Computed values

SnTaO₃ in #5, interstitial Cu; a hydrogen-like model (on r2SCAN's band mass) (remark: a hydrogen-like estimate); defect's donor level, below the conduction-band bottom: 0.00 eV; defect's deepest level, from the nearer band edge: 0.01 eV
tialite (aluminium titanate), Cr dopant on an Al site; r2SCAN, against HSE06's band edges; defect's donor level, below the conduction-band bottom: 2.61 eV; defect's deepest level, from the nearer band edge: 2.14 eV
MgTiN₂ in #166, Bi dopant on a Ti site; a hydrogen-like model (on r2SCAN's band mass) (remark: a hydrogen-like estimate); defect's donor level, below the conduction-band bottom: 0.00 eV; defect's deepest level, from the nearer band edge: 0.00 eV
PbSnTe2 in R-3m, interstitial Li; a hydrogen-like model (on r2SCAN+rVV10's band mass) (remark: a hydrogen-like estimate); defect's donor level, below the conduction-band bottom: 0.00 eV; defect's deepest level, from the nearer band edge: 0.00 eV
hafnium germanate (HfGeO₄) in #88, Pd dopant on a Ge site; r2SCAN, against HSE06's band edges; defect's donor level, below the conduction-band bottom: 5.08 eV; defect's acceptor level, above the valence-band top: 2.70 eV; defect's deepest level, from the nearer band edge: 2.70 eV; peak of the defect's emission: 2.44 eV; defect's classical barrier to capture: 1.39 eV
BiAsTe₃ in #11, Pd dopant on a Bi site; r2SCAN+rVV10, against HSE06's band edges; defect's donor level, below the conduction-band bottom: 0.48 eV; defect's acceptor level, above the valence-band top: 0.40 eV; defect's deepest level, from the nearer band edge: 0.40 eV
β-arsenic tritelluride in #166, interstitial Cd; a hydrogen-like model (on r2SCAN+rVV10's band mass) (remark: a hydrogen-like estimate); defect's donor level, below the conduction-band bottom: 0.00 eV; defect's deepest level, from the nearer band edge: 0.00 eV
ordered CdSe₀.₂₅S₀.₇₅ in #31, interstitial F; r2SCAN, against HSE06's band edges; defect's donor level, below the conduction-band bottom: 1.48 eV; defect's acceptor level, above the valence-band top: 0.52 eV; defect's deepest level, from the nearer band edge: 0.52 eV
AgGaTeS in #9, Sb dopant on a Te site; r2SCAN+rVV10, against HSE06's band edges; defect's donor level, below the conduction-band bottom: 1.54 eV; defect's acceptor level, above the valence-band top: 0.81 eV; defect's deepest level, from the nearer band edge: 0.81 eV; peak of the defect's emission: 0.66 eV; defect's classical barrier to capture: 0.69 eV
Ru2Si3 in Pbcn, interstitial Si; a hydrogen-like model (on r2SCAN's band mass) (remark: a hydrogen-like estimate); defect's donor level, below the conduction-band bottom: 0.00 eV; defect's deepest level, from the nearer band edge: 0.07 eV
bixbyite indium(III) oxide, Mg dopant on an In site; r2SCAN, against HSE06's band edges; defect's donor level, below the conduction-band bottom: 1.49 eV; defect's acceptor level, above the valence-band top: 1.11 eV; defect's deepest level, from the nearer band edge: 1.11 eV; peak of the defect's emission: 0.55 eV; defect's classical barrier to capture: 0.07 eV
β-yttrium pyrosilicate in #12, interstitial S; r2SCAN, against HSE06's band edges; defect's donor level, below the conduction-band bottom: 4.15 eV; defect's acceptor level, above the valence-band top: 3.84 eV; defect's deepest level, from the nearer band edge: 2.76 eV